First-principles data

[HISS] 3C-SiC, boron-on-silicon substitution (B_{Si}), net spin 1 μB at charge 0 and 0 μB at charge -1: total mass-weighted distortion ΔQ (0/-1) = 2.07 amu^½ Å, ΔR_max between charge states 0 and -1 = 0.41 Å
[HSE06] HfO2 (Pca21), C on O's site, on the O site with 4 Hf neighbours at a mean 2.18 Å, net spin 0 μB at charge +4 and 1 μB at charge +3, in a metastable form at charge +3 (remark: it has rearranged away from the named sites): total mass-weighted distortion ΔQ (+4/+3) = 5.83 amu^½ Å, ΔR_max between charge states +4 and +3 = 0.31 Å
[r2SCAN] bixbyite In2O3 (Ia-3), defect pair of a hafnium-on-indium substitution and the oxygen vacancy (Hf_{In}–V_{O}), on the In site with 6 O neighbours at a mean 2.19 Å, net spin 0 μB at charge +3 and 1 μB at charge +2 (remark: the pair isn't bound at some charges): total mass-weighted distortion ΔQ (+3/+2) = 2.53 amu^½ Å, ΔR_max between charge states +3 and +2 = 0.14 Å
[DD-r2SCAN] MgO (Fm-3m), germanium-on-magnesium substitution (Ge_{Mg}), net spin 1 μB at charge +1 and 0 μB at charge 0 (remark: one charge is never the lowest (negative U)): total mass-weighted distortion ΔQ (+1/0) = 1.92 amu^½ Å, ΔR_max between charge states +1 and 0 = 0.21 Å
[r2SCAN] InGaZnO4 (P2/m), defect pair of a tungsten-on-indium substitution and the gallium vacancy (W_{In}–V_{Ga}), with its cations ordered, on the In site with 6 O neighbours at a mean 2.19 Å, net spin 0 μB at charge 0 and 1 μB at charge -1, in a metastable form at charge 0 (remark: the same atoms are lower as another defect; one charge would lose its carrier to a band): total mass-weighted distortion ΔQ (0/-1) = 4.85 amu^½ Å, ΔR_max between charge states 0 and -1 = 0.49 Å
[HSE06] anatase (TiO2), cobalt-on-titanium substitution (Co_{Ti}), net spin 4 μB at charge -1 and 3 μB at charge -2: total mass-weighted distortion ΔQ (-1/-2) = 1.39 amu^½ Å, ΔR_max between charge states -1 and -2 = 0.14 Å
[DD-r2SCAN] c-Si, defect pair of germanium at a substitutional site and interstitial chlorine (Ge_{Si}–Cl_{i}), net spin 0 μB at charge +1 and 1 μB at charge 0 (remark: the pair isn't bound at some charges): total mass-weighted distortion ΔQ (+1/0) = 1.52 amu^½ Å, ΔR_max between charge states +1 and 0 = 0.21 Å
[DD-r2SCAN] w-AlN, defect pair of a calcium-on-aluminum substitution and the nitrogen vacancy (Ca_{Al}–V_{N}), net spin 0 μB at charge +2 and 1 μB at charge +1: total mass-weighted distortion ΔQ (+2/+1) = 2.60 amu^½ Å, ΔR_max between charge states +2 and +1 = 0.30 Å
[HISS] zinc-blende GaP (F-43m), Re on Ga's site, net spin 0 μB at charge 0 and 1 μB at charge -1: total mass-weighted distortion ΔQ (0/-1) = 2.07 amu^½ Å, ΔR_max between charge states 0 and -1 = 0.12 Å
[DD-r2SCAN] wurtzite GaN (P63mc), defect pair of a germanium-on-gallium substitution and a nitrogen self-interstitial (Ge_{Ga}–N_{i}), net spin 2 μB at charge +2 and 1 μB at charge +1 (remark: the pair isn't bound at some charges): total mass-weighted distortion ΔQ (+2/+1) = 1.68 amu^½ Å, ΔR_max between charge states +2 and +1 = 0.10 Å
[r2SCAN] tetragonal SrTiO3 (I4/mcm), vanadium-on-titanium substitution, net spin 1 μB at charge 0 and 2 μB at charge -1 (remark: depends on the cell's size; may include a distortion of the host itself): total mass-weighted distortion ΔQ (0/-1) = 3.54 amu^½ Å, ΔR_max between charge states 0 and -1 = 0.16 Å
[HSE06] O interstitial near the amorphous Al2O3/bixbyite In2O3(001) interface, 7.5 Å into the bixbyite In2O3 from interface 1, bonded to 1 In + 2 O at charge +2, bonded to 4 In at charge -2 (remark: one site in one model; not converged with the cell's size; this method missed its lab check; includes rebonding): mass-weighted distortion ΔQ (+2/+1) = 9.2 amu^½ Å
[HSE06] cubic Sc2O3 (Ia-3), Mg on Sc's site, on the Sc site with 6 O neighbours at a mean 2.12 Å, net spin 1 μB at charge 0 and 0 μB at charge -1, in a metastable form at charge 0 (remark: the same atoms are lower as another defect): total mass-weighted distortion ΔQ (0/-1) = 2.12 amu^½ Å, ΔR_max between charge states 0 and -1 = 0.22 Å
[HSE06] hafnon (HfSiO4), scandium-on-hafnium substitution (Sc_{Hf}), net spin 1 μB at charge 0 and 0 μB at charge -1 (remark: the same atoms are lower as another defect): total mass-weighted distortion ΔQ (0/-1) = 2.81 amu^½ Å, ΔR_max between charge states 0 and -1 = 0.28 Å
[HSE06] α-Al2O3 (R-3c), defect pair of a carbon-on-oxygen substitution and the oxygen vacancy (C_{O}–V_{O}), net spin 1 μB at charge -1 and 0 μB at charge -2, in a metastable form at charge -2: total mass-weighted distortion ΔQ (-1/-2) = 2.10 amu^½ Å, ΔR_max between charge states -1 and -2 = 0.28 Å
[HSE06] O vacancy near the amorphous SiO2/β-Ga2O3(-201) interface, 3.0 Å into the β-Ga2O3 from interface 2, at a site bonded to 4 Ga (remark: one site in one model; includes a wider rearrangement of the stack; not converged with the cell's size; this method missed its lab check; includes rebonding): mass-weighted distortion ΔQ (+2/0) = 27.8 amu^½ Å